Within r2SCAN meta-GGA, AgRuO3 (space group R-3) (remark: without LO-TO splitting) is found to have a highest optical phonon frequency at Γ of 623 1/cm. Within r2SCAN meta-GGA, NbPt3 (space group Pmmn) (remark: without LO-TO splitting) is found to have a highest optical phonon frequency at Γ of 191 1/cm. SrIrF6 (space group R-3) was studied in r2SCAN meta-GGA (remark: without LO-TO splitting), where its highest optical phonon frequency at Γ equals 622 1/cm. Mg2Te2O7 (space group Cm) was studied in r2SCAN meta-GGA (remark: without LO-TO splitting), where its highest optical phonon frequency at Γ equals 806 1/cm. Within r2SCAN meta-GGA, Ba3HfNb4O15 (space group P4bm) (remark: has imaginary modes; without LO-TO splitting) is found to have a highest optical phonon frequency at Γ of 881 1/cm. Ag3BiS3 (space group R3c) was studied in r2SCAN meta-GGA (remark: without LO-TO splitting), where its highest optical phonon frequency at Γ equals 312 1/cm. In4Sb2S9 (space group P-3c1) was studied in r2SCAN meta-GGA (remark: without LO-TO splitting), where its highest optical phonon frequency at Γ equals 316 1/cm. SrRu(PO4)2 (space group C2/m) was studied in r2SCAN meta-GGA (remark: has imaginary modes; without LO-TO splitting), where its highest optical phonon frequency at Γ equals 1184 1/cm. Within r2SCAN meta-GGA, LaYO2Se (space group P2_1/m) (remark: without LO-TO splitting) is found to have a highest optical phonon frequency at Γ of 501 1/cm. BaTaVO6 (space group P3) was studied in r2SCAN meta-GGA (remark: without LO-TO splitting), where its highest optical phonon frequency at Γ equals 815 1/cm. Within r2SCAN meta-GGA, Sr2BiInO6 (space group P2_1/c) (remark: without LO-TO splitting) is found to have a highest optical phonon frequency at Γ of 652 1/cm. Within r2SCAN meta-GGA, SrHfSiO5 (space group C2/c) (remark: has imaginary modes; without LO-TO splitting) is found to have a highest optical phonon frequency at Γ of 966 1/cm.